{"compound": "Nb4GaC2P", "space_group": "P-6m2", "system": "pressurized to 3 GPa", "method": "TM", "volume [Å³/atom]": 14}
{"compound": "TiPt2Al", "space_group": "P4/mmm", "method": "optB88-vdW", "volume [Å³/atom]": 15}
{"compound": "CoCu", "space_group": "Pm-3m", "method": "MEAM (force field)", "shear modulus (Hill average) [GPa]": 42.04, "Young's modulus (Hill average) [GPa]": 115.7, "energy relative to the Amm2 structure [meV/atom]": 191.6, "Poisson's ratio (Hill average)": 0.376}
{"compound": "MgTi3Ir4", "space_group": "R-3m", "method": "DFT-HSE06", "volume [Å³/atom]": 15}